{"formula": "rhombohedral C₄CrNb₂Zr", "sg": "R3m, rhombohedral", "xc": "r²SCAN", "remark": "doubtful", "formation energy [eV/atom]": -0.58}
{"formula": "monoclinic Ag₅Pt₇", "sg": "C2/m, monoclinic", "xc": "PBEsol", "density of states within about 0.4 eV of the Fermi level [states/eV per atom]": 0.658}
{"formula": "(0 1 0)-oriented monoclinic Ge₄Ru₂Y₃ surface", "sg": "C2/m, monoclinic", "case": "8.6 Å thick film", "xc": "PBEsol", "work function [eV]": 3.92}
{"formula": "K3Na3AsP2H3", "sg": "R3", "xc": "HSE06", "hole mass (harmonic mean over directions) [m_e]": 0.920, "energy of mixing from KNaPH and KNaAsH in the P3m1 structure [meV/atom]": 0.646}
{"formula": "hexagonal Al₆CoGe₂", "sg": "P6̄2m, hexagonal", "xc": "r²SCAN", "volume [Å³/atom]": 15.8}
{"formula": "(112̄0)-oriented hexagonal MgSrZn surface", "sg": "P6̄m2, hexagonal", "case": "4.8 Å thick film", "xc": "PBEsol", "work function [eV]": 3.01}
{"formula": "Pd5AuAl6", "sg": "P2/m", "case": "neutral Pd vacancy (site 2 of 3), 24-atom cell, from the pure elements", "xc": "SCAN", "remark": "doubtful: it includes the strain energy of another functional's geometry", "formation energy [eV]": 2.14}
{"formula": "(0 1 0)-oriented triclinic BaF₈Sn₂V surface", "sg": "P1̄, triclinic", "case": "11.0 Å thick film", "xc": "r²SCAN", "ionization energy [eV]": 3.19}
{"formula": "La5Ru2Ga", "sg": "Fmmm", "case": "Ca substituting for La (site 1 of 3), 1 in 20", "xc": "MS-B86bl", "density of states within about 0.4 eV of the Fermi level [states/eV per atom]": 0.851}
{"formula": "tetragonal O₆V₂W", "sg": "P4₂/mnm, tetragonal", "case": "point defect Cd(W), 1 of 4 replaced", "xc": "HSE06", "remark": "doubtful: the cell isn't fully relaxed", "substitution energy [eV]": 5.31}
{"formula": "ZrTi3O8", "sg": "P-4m2", "case": "neutral Ti vacancy (site 1 of 2), 48-atom cell, from the pure elements", "xc": "SevenNet-l3i5 (machine-learned potential)", "formation energy [eV]": 14.45}
{"formula": "tetragonal HfInPtRh", "sg": "I4̄m2, tetragonal", "xc": "v2-sregTM", "density of states within about 0.2 eV of the Fermi level [states/eV per atom]": 0.321, "mean Fermi velocity [10⁵ m/s]": 3.016}
{"formula": "hexagonal Al₃Ga₂Mg₃Pd", "sg": "P6̄2m, hexagonal", "xc": "rev-vdW-DF2", "calculated band gap [eV]": 0.00}
{"formula": "Mg4La2PdPt", "sg": "Amm2", "xc": "LDA", "remark": "doubtful: it includes the strain energy of another functional's geometry", "energy of mixing from Mg2LaPd and Mg2LaPt in the Cmcm structure [meV/atom]": 0.352}
{"formula": "stillwellite-type AsBBaO₅", "case": "point defect Bᵢ⁰, 24-site supercell", "xc": "PBEsol", "net spin moment of the cell [μB]": 1, "largest spin moment on one atom [μB]": 0.148}
{"formula": "La6GeSe5", "sg": "C2/m", "case": "S substituting for Se (site 3 of 3), 1 in 15", "xc": "SevenNet-0 (machine-learned potential)", "substitution energy [eV]": -0.27}
{"formula": "cubic CrRh₃", "sg": "Pm3̄m, cubic", "case": "point defect Cu(Cr), 1 of 8 replaced", "xc": "PBEsol", "density of states within about 0.4 eV of the Fermi level [states/eV per atom]": 1.019, "spin polarisation near the Fermi level [%]": 23.94, "net spin moment of the cell [μB]": 6.966, "largest spin moment on one atom [μB]": 1.845}
{"formula": "monoclinic Ag₂CdGeS₂Te₂", "sg": "C2, monoclinic", "xc": "PET-OMat-S (machine-learned potential)", "volume [Å³/atom]": 28.2}
{"formula": "TaSn2S6", "sg": "C2/m", "case": "sheet, 2 layers", "xc": "LDA", "remark": "doubtful", "work function [eV]": 5.75}
{"formula": "NbPt2", "sg": "I4/mmm", "xc": "MACE-MPA-0 (machine-learned potential)", "bulk modulus [GPa]": 244}
{"formula": "monoclinic EuF₇Sn", "sg": "P2₁, monoclinic", "xc": "HSE06", "remark": "doubtful: it includes the strain energy of another functional's geometry", "formation energy [eV/atom]": -3.18}
{"formula": "(0 0 1)-oriented orthorhombic trinickel aluminide surface", "sg": "Pmmn, orthorhombic", "case": "8.6 Å thick film", "xc": "LDA", "remark": "doubtful: it includes the strain energy of another functional's geometry", "surface energy [J/m2]": 2.29}
{"formula": "(1 1 0)-oriented monoclinic Ba₃LaS₄ surface", "sg": "P2/c, monoclinic", "case": "11.1 Å thick film", "xc": "vdW-DF2", "work function [eV]": 1.38}
{"formula": "stannite Cu₂GeHgS₄", "sg": "I4̄2m, tetragonal", "case": "point defect In(Cu), 1 of 10 replaced", "xc": "r²SCAN", "lattice constant a [Å]": 5.628, "lattice constant c [Å]": 10.41, "mean distance from the doped site to its 4 nearest neighbours [Å]": 2.514, "change in volume per atom [%]": 3.635}